First-principles data

- 4H-SiC [#186], Mo on the Si site, 1×10²⁰ cm⁻³ neutral defects on silicon k sites in 4H, 2 unpaired spins each: PBEsol (partly with r²SCAN force constants) + T-matrix and Boltzmann transport (remark: the same calculation in r2SCAN missed its lab check; leaves out scattering by the defect's spin or reorientation; from a small supercell, whose images affect the defect strongly) average phonon-defect scattering rate at 2 THz due to force-constant changes only 0.29 ns⁻¹, average phonon-defect scattering rate at 3 THz due to force-constant changes only 1.9 ns⁻¹, average phonon-defect scattering rate at 4 THz due to force-constant changes only 12 ns⁻¹, average phonon-defect scattering rate at 6 THz due to force-constant changes only 94 ns⁻¹, average phonon-defect scattering rate at 8 THz due to force-constant changes only 99 ns⁻¹, average phonon-defect scattering rate at 12 THz due to force-constant changes only 53 ns⁻¹